First-principles data

Calculations on the etch step (*O)3Si(OSi(CH3)3) + HF(g) + H2O(g) → (*O)2SiF(OSi(CH3)3) + *OH + H2O(g) (HF breaking the Si-O back bond, with H2O as the proton's relay) on amorphous SiO2 with 2.1 OSiMe3 and 2.1 OH per nm² (at the Si that starts bonded to O at 1.59, O at 1.61, O at 1.65 and O at 1.65 Å, whose 1.61 Å bond breaks, 1.45 nm² cell) with rev-vdW-DF2//r2SCAN+rVV10 (remark: not checked against measurements; a better way to the gas may need less; one patch of a glass that a learned potential made; one site of one small amorphous model) yield a desorption energy of the gas-phase product of 0.45 eV.